Computed values

rock-salt cadmium(II) telluride (No. 225) by PET-OMAD-S (machine-learned potential) -> longitudinal wave speed cL in a polycrystal 3.220 km/s, vt (polycrystal) 1.670 km/s, elastic-constant Debye temperature TD 185.7 K; vs experiment: CdTe (F-43m): longitudinal speed of sound = 3.08 km/s, Debye temperature = 162 K; CdTe (zincblende, F-43m): transverse speed of sound = 1.7 km/s (300 K)
cubic mercury(II) telluride (No. 216) by CHGNet 0.3.0 (machine-learned potential) -> longitudinal wave speed cL in a polycrystal 1.866 km/s, vt (polycrystal) 0.242 km/s, elastic-constant Debye temperature TD 24.80 K; vs experiment: longitudinal speed of sound = 2.76 km/s (298 K), Debye temperature = 142.8 K (from elastic constants, limit T to 0 K)